According to rev-vdW-DF2, bromine transfer from adsorbed SiBrCl<sub>2</sub> to the Si-terminated TiSi(210) surface (b < c < a setting) to form adsorbed SiCl<sub>2</sub> (remark: not checked against measurements) has a surface reaction energy ΔE, each adsorbate in its own cell of -0.12 eV. At the RPBE//rev-vdW-DF2 level, the reaction Mo((CH3)3CN)2(N(CH3)2)* → Mo((CH3)3CN)(N(CH3)2)* + (CH3)3CN* on Mo(321) (remark: this method puts whole depositions too far uphill; a ligand is bound by another atom than usual) shows a surface reaction energy ΔE, each adsorbate in its own cell of -1.18 eV. At the ωB97M-V//r2SCAN+rVV10 level, the reaction Al* + BBr3(g) → [1 B in Al's place]* + AlBr3(g) at a top Al atom (originally bonded to 3 O) on clean a-Al<sub>2</sub>O<sub>3</sub> (A = 1.11 nm² per surface cell) (remark: not checked against measurements; one patch of a glass that a learned potential made) shows a reaction energy of the conversion of -1.80 eV. According to PBE0-D3(BJ)//ωB97X-D3(BJ), the gas-phase reaction e + AsI → I⁺ + As + 2e (remark: not checked against measurements) has a 0 K thermochemical threshold energy of 12.58 eV. According to PBEsol on HSE06 geometries, N on O's site next to interstitial H in rutile GeO2 (space group P42/mnm) (charge +1, spin 1/2, about Cs symmetry, nucleus: H with 1 O at 0.99 Å, part of the defect, 2.85 Å from the atom with the most spin) has an isotropic hyperfine constant a of the ¹H nucleus of 1.02 MHz, a ¹H anisotropic hyperfine constant b (A∥ = a + 2b) of 2.59 MHz and a ∫(ρ↑ − ρ↓) dV over the atom's Voronoi cell of 0.000 electrons. According to rev-vdW-DF2, the band of the umbrella of SiH3 bonded to Si (one mode per cell) at the reacting site after the step SiH4(g) → SiH3* + H* (at the two atoms of one dimer (bare Si and bare Si)) on clean Si0.25Ge0.75(001)-2×1 (A<sub>cell</sub> = 2.5 nm²) (remark: the product may have lower forms) has a harmonic wavenumber of 830 cm⁻¹. According to B2GP-PLYP-D3(BJ)//ωB97X-D3(BJ), gaseous InI2 (name: indium diiodide) (remark: not checked against measurements) has a vertical ionization energy of 8.00 eV, an adiabatic ionization energy of 7.34 eV and an adiabatic EA of 3.26 eV. At the LAK + Boltzmann transport level, one tantalum atom per cell adsorbed on CsCl-type NiAl(110) (cell cross-section parallel to the surface: 93 Å²) (remark: the same calculation in r2SCAN missed its lab check on pure metals) shows a non-specularity 1 − p of electron scattering (0 if specular) of 0.627, a (ρ<sub>film</sub> − ρ<sub>0</sub>)·t/2 for a thick film with two identical surfaces, averaged over current directions of 8.73 μΩ cm nm, a thickness-normalized surface resistivity contribution, Δρ·t per surface, thick film, [001] current direction of 5.65 μΩ cm nm, a thickness-normalized surface resistivity contribution, Δρ·t per surface, thick film, [1-10] current direction of 11.83 μΩ cm nm, a cross section for diffuse scattering per defect of 37.3 Å² and a surface-defect resistivity increase times thickness, referred to the clean surface, per 1 nm⁻² of defects of 5.19 μΩ cm nm. At the ωB97X-D3(BJ) level, gaseous MoCl3(NCMe)⁻ (quintet, anion of: (acetonitrile)trichloromolybdenum) shows a charge on the Mo atom from Hirshfeld population analysis (HPA) of 0.27 e, a lowest Cl Hirshfeld atomic charge of -0.46 e, a maximum Hirshfeld partial charge among the Cl atoms of -0.44 e, a Hirshfeld charge on the acetonitrile ligand of 0.10 e, a Hirshfeld spin density on Mo of 3.45 and a Hirshfeld atomic spin population of each Cl of 0.12. At the r2SCAN level, an ordered alloy with Pb on 1 of 16 Si sites in Si (space group Fd-3m) (neutral Si15Pb cell of symmetry F-43m) shows an average lattice constant a (per host unit cell) of 5.526 Å and a volume difference from the pure host crystal per lead atom of 15.6 Å^3. According to transition-state theory on HSE06-D3(BJ)//r2SCAN+rVV10, the reaction O-ZrCl3* + NH3 → O-ZrCl2(NH2)* + HCl (co-reactant's ligand exchange; following O-H* + ZrCl4 → O-ZrCl3* + HCl; the grafted Zr is bonded to one O and one OH of the surface) on α-cristobalite SiO2(101) with 4.9 single silanols per nm² (1.63 nm² cell) (remark: r2SCAN+rVV10 missed its lab check on barriers; the products lie above the transition state) has a log10(rate/s⁻¹) per free site from the gas at 1 Torr, 300 °C of -2.6, a log10(rate/s⁻¹) per free site from the gas at 1 Torr, 400 °C of -1.7, a log10 k (s⁻¹) for barrier crossing from the adsorbed state, 100 °C of -9.0, a log10 k (s⁻¹) for barrier crossing from the adsorbed state, 200 °C of -4.3, a log10 k (s⁻¹) for barrier crossing from the adsorbed state, 300 °C of -1.2 and a log10 k (s⁻¹) for barrier crossing from the adsorbed state, 400 °C of 1.0. According to r2SCAN+rVV10, the etch step (*N)SnF3 + HCl(g) → *NH + SnClF3(g) (HCl breaking the last Sn-N back bond; once the site has reacted with 2 HF; Sn in place of the reacting Si atom; the site also has a dative bond to *NH; the site also has a dative bond to *NH2) on β-Si<sub>3</sub>N<sub>4</sub>(0001) with surface group densities of 6.0 nm⁻² for NH<sub>2</sub> and 6.0 nm⁻² for NH (1.50 nm² slab model) has a ZPE correction to the reactant adsorption energy of 0.04 eV and a ZPVE term in ΔE<sub>r</sub> (sep. reactants → sep. products) of 0.07 eV.